Calculated properties

| formula | system | method | remark | result |
|---|---|---|---|---|
| H2* + F* → HF* + H* on an Al/Rh-terminated RhAl(110) slab | - | rev-vdW-DF2 | - | r‡(H–H), breaking bond 1.94 Å; TS H···F distance (bond formation) 0.98 Å; imaginary frequency of the transition state (magnitude, rigid slab) 301 cm-1; net atomic Bader charges summed over the adsorbate in the transition state -0.46 e; zero-point energy correction to the forward activation energy 0.00 eV |
| the reaction H2* + O* → OH* + H* on Mo(321) | - | rev-vdW-DF2 | - | r‡(H–H), breaking bond 1.08 Å; TS H···O distance (bond formation) 1.27 Å; imaginary frequency of the transition state (magnitude, rigid slab) 1388 cm-1; net atomic Bader charges summed over the adsorbate in the transition state -1.02 e; zero-point energy correction to the forward activation energy -0.03 eV |
| the reaction H2* → 2 H* on Rh(211) | - | rev-vdW-DF2 | it probably has a faster way to split | r‡(H–H), breaking bond 1.06 Å; imaginary frequency of the transition state (magnitude, rigid slab) 427 cm-1; net atomic Bader charges summed over the adsorbate in the transition state -0.06 e; zero-point energy correction to the forward activation energy -0.06 eV |
| the reaction H2* + I* → HI* + H* on Si-terminated hexagonal MoSi2(10-11) | - | rev-vdW-DF2 | DFT didn't follow the whole path | r‡(H–H), breaking bond 1.08 Å; TS H···I distance (bond formation) 1.89 Å; imaginary frequency of the transition state (magnitude, rigid slab) 624 cm-1; net atomic Bader charges summed over the adsorbate in the transition state -0.42 e; zero-point energy correction to the forward activation energy -0.06 eV |
| the reaction H2* + Cl* → HCl* + H* on Al/Ni-terminated NiAl(110) precovered with 8.5 Cl per nm² | 0.94 nm² cell | rev-vdW-DF2 | the barrier may be too high, as the path starts above the reactants' lowest state; the layer rearranges into a higher form than its reference, and a lower one may exist | r‡(H–H), breaking bond 1.29 Å; TS H···Cl distance (bond formation) 1.40 Å; imaginary frequency of the transition state (magnitude, rigid slab) 210 cm-1; net atomic Bader charges summed over the adsorbate in the transition state -0.43 e; zero-point energy correction to the forward activation energy 0.03 eV |